Simulation summary

La2Ag3CuAl4 (P-4m2)
functional: r2SCAN
density of states within about 0.4 eV of the Fermi level: 0.590 states/eV per atom

ScPdAuAg (I-4m2), neutral Va_Pd, simulation box of 32 atoms
functional: PBEsol
density of states within about 0.4 eV of the Fermi level: 0.419 states/eV per atom

Pd20Te7 (R-3), S_Te (12-fold site), substitution level 1/14
functional: HSE06
density of states within about 0.4 eV of the Fermi level: 0.331 states/eV per atom

Nb3MnSe6 (P6322), S substituting for Se, 1 in 24
functional: r2SCAN+rVV10
density of states within about 0.4 eV of the Fermi level: 0.378 states/eV per atom
spin polarisation near the Fermi level: 40.20 %
net spin moment of the cell: 17.38 μB
largest spin moment on one atom: 4.327 μB